First-principles data

PBEsol, Reuss's bound at 300 K predicts that SmZn2Ge2 in I4/mmm, no. 139 has a PBEsol-calculated K_Reuss at 300 K of 79.6 GPa.